formula & space group & system & theory & remark & result \\
\hline
W2C & P-31m & Sc migration by the vacancy mechanism, on W's site, paired with a vacancy of W & optB86b-vdW on r²SCAN geometries & not checked against measurements & solute–vacancy binding energy (positive = attractive) 0.06 eV \\
HfZrO4 & Pc & Sr on Hf's site next to Ta on Hf's site, polar orthorhombic phase, Hf and Zr in alternate (001) planes, charge 0, spin 1/2, about C1 symmetry, nucleus: Sr with 8 O at 2.32 to 3.05 Å, part of the defect, 2.33 Å from the atom with the most spin & HSE06 & this charge is never the stable one & atomic spin population (Voronoi partitioning) 0.021 electrons; local s-channel spin population (PAW-sphere projection) 0.008 electrons; integrated p spin density inside the atomic PAW sphere 0.013 electrons; integrated d spin density inside the atomic PAW sphere 0.013 electrons; atomic f spin population ρf (PAW sphere) 0.003 electrons \\
F on O's site in amorphous InGaZnO4 of low density (5.24 g/cm³) & - & mean over sites & r²SCAN & a learned potential made the glass; not checked against measurements & Fermi level, counted upwards from the conduction band minimum, at which the ion takes two electrons and parts into a neutral O vacancy and a distant ion (charge +1) 0.60 eV \\
diamond cubic Si & Fd-3m & Bi on Si's site next to Zn on Si's site, charge 0, spin 1/2, about Cs symmetry, nucleus: Si with 4 Si at 2.35 to 2.36 Å, 3.76 Å from the atom with the most spin & r²SCAN on HSE06 geometries & probably depends on the cell's size; the isotropic part lacks core polarization & ²⁹Si isotropic hyperfine coupling constant -13.0 MHz; ²⁹Si anisotropic hyperfine parameter b (with A∥ = a + 2b) -4.30 MHz \\
reaction Mo(HN(CH3)2)(N(CH3)2)3(NH2)* → Mo(N(CH3)2)3(NH2)* + HN(CH3)2* on Mo/N-terminated β-Mo2N(001) & - & - & rev-vdW-DF2 & this method missed its lab check; the barrier may be too low, as DFT didn't follow the whole path & Ea from the adsorbed reactant 0.71 eV \\
amorphous Ga2O3 & - & O atom (bonded to 3 Ga at 1.86 to 1.90 Å) (the lower in coupling of 2 such), defect-free, quenched sample 8 & HSE06 on r²SCAN geometries & such values missed their lab check; a learned potential made the glass & C_Q (e²qQ/h) of ¹⁷O 5.54 MHz \\
C40 TaSi2(0001) / TaN(111) / C40 TaSi2(0001) junction, with 7 atomic planes of Ta-terminated rock-salt TaN & - & listed from the bottom up, matched at 3:7:3 surface cells, strained by up to 0.4%, each crystal's close-packed rows turned from the last one's by 17° then 17° & RPBE & the same calculation in r2SCAN missed its lab check; an idealized interface & work of adhesion between the lower TaSi2 and the TaN 4.17 J/m2 \\
gas-phase protolysis Pt(acac)2 + HN(CH3)2 → Pt(N(CH3)2)(acac) + Hacac & - & Hacac: acetylacetone (enol), acac: acetylacetonate & transition-state theory with Eckart tunneling on ωB97M-V//ωB97X-D3(BJ) & this method missed its lab check on rates & decadic logarithm of the reaction rate constant in cm³ per molecule per second at 100 °C in the high-pressure limit -28.1; decadic logarithm of the reaction rate constant in cm³ per molecule per second at 200 °C in the high-pressure limit -24.3; decadic logarithm of the reaction rate constant in cm³ per molecule per second at 300 °C in the high-pressure limit -22.4; decadic logarithm of the reaction rate constant in cm³ per molecule per second at 400 °C in the high-pressure limit -21.2 \\
Zr-doped In2O3 (Ia-3, 4.8×10²⁰ cm⁻³, 1.56% of In sites substituted) & - & periodic array of neutral dopants, site beside 6 O, at the undoped r2SCAN lattice, site symmetry 2, no spin-orbit coupling & LAK on r²SCAN geometries & not checked against measurements; another form is close in energy, and other methods may prefer it & shift of the lowest VBM sublevel (doped − undoped) -0.157 eV; weight of the lowest split VBM level in the spectral function 12 %; dopant-induced energy shift of the second-lowest-lying state split from the valence-band edge -0.010 eV; weight of the second-lowest split VBM level in the spectral function 86 % \\
p(2×1)-O/Mo(110) (0.5 ML, threefold hollow) & - & N atom (in C9H17HfN2; bonded to 2 C and Hf, and to Mo of the surface) of reacted HfCp(NMe2)3 (split into C9H17HfN2 (on Mo and O) and C2H6N (on Mo)), coverage 0.89 per nm² & PBEsol ΔSCF on r²SCAN+rVV10 geometries & not checked against measurements; other products may be lower & core-level N 1s binding-energy shift (relative to N bonded to 2 C and Hf in gaseous HfCp(NMe2)3, a mean over 3 such atoms, after adding the adsorbate-free surface's work function) 0.44 eV \\
hexagonal B2Ti & P6/mmm & Be_Ti, rich limits set by the pure elements or spontaneous vacancies, ignoring other compounds & r²SCAN & not checked against measurements; may not be converged with the cell's size & solution energy of Be under Ti-rich conditions, relative to bulk Be 4.40 eV; solution energy of Be under B-rich conditions, relative to bulk Be 1.03 eV \\
GaN & - & nearest-neighbor Ca_Ga–Mn_Ga pair, net spin 2 μB at charge +1 and 3 μB at charge 0 & HISS & this method missed its lab check & (1+/0) level relative to the valence band maximum 0.84 eV; donor ionization energy (1+/0) 3.21 eV \\